Calculated properties

When a Cu5Au3Te(001) slab (#129) (slab: large) is calculated with r2SCAN, the adsorption energy of H by r2SCAN is 0.63 eV, the adsorption energy of CO by r2SCAN is -0.90 eV and the adsorption energy of H less that of CO by r2SCAN is 1.53 eV. When a Mg8Ni7ZnBi8(111) slab (#216) is calculated with r2SCAN, the adsorption energy of H by r2SCAN is -0.72 eV. When TiGeSi (#63) (slab: large) is calculated with r2SCAN, the adsorption energy of H by r2SCAN is -0.04 eV. We ran r2SCAN on NiIn2 (Fddd) (slab: large) and found that its adsorption energy of H by r2SCAN is -0.17 eV. When a CuPd7S8(121) slab (#81) (slab: large) is calculated with r2SCAN, the adsorption energy of H by r2SCAN is -0.44 eV. When a Mg5Co2Ti7N14(100) slab (#12) (slab: large) is calculated with r2SCAN, the adsorption energy of H by r2SCAN is -0.56 eV, the adsorption energy of OH by r2SCAN is 0.10 eV and the adsorption energy of H less that of OH by r2SCAN is -0.66 eV. When a BaLa2Ni3Sn6(010) slab (#63) (slab: large) is calculated with r2SCAN, the adsorption energy of H by r2SCAN is -0.48 eV, the adsorption energy of CO by r2SCAN is -2.29 eV and the adsorption energy of H less that of CO by r2SCAN is 1.80 eV. We ran r2SCAN on the (001) surface of TaNbAu2 (P4mm) (slab: large) and found that its adsorption energy of H by r2SCAN is -0.32 eV, its adsorption energy of Cl by r2SCAN is -1.49 eV and its adsorption energy of H less that of Cl by r2SCAN is 1.17 eV. We ran r2SCAN on the (001) surface of MgHf3Zn2Al18 (Pmm2) (slab: large) and found that its adsorption energy of H by r2SCAN is 0.08 eV, its adsorption energy of N by r2SCAN is -1.57 eV and its adsorption energy of H less that of N by r2SCAN is 1.65 eV. We ran r2SCAN on a Nb2Ni5Cu(100) slab (#25) (slab: large) and found that its adsorption energy of H by r2SCAN is -0.86 eV, its adsorption energy of N by r2SCAN is -1.08 eV and its adsorption energy of H less that of N by r2SCAN is 0.22 eV. We ran r2SCAN on a L12 MnPt3(111) slab (#221) and found that its adsorption energy of H by r2SCAN is -0.57 eV, its adsorption energy of S by r2SCAN is -1.60 eV and its adsorption energy of H less that of S by r2SCAN is 1.02 eV. When a Mg4Ta6Mo6InGeC9(001) slab (#8) is calculated with r2SCAN, the adsorption energy of H by r2SCAN is -0.27 eV, the adsorption energy of OH by r2SCAN is -1.92 eV and the adsorption energy of H less that of OH by r2SCAN is 1.65 eV.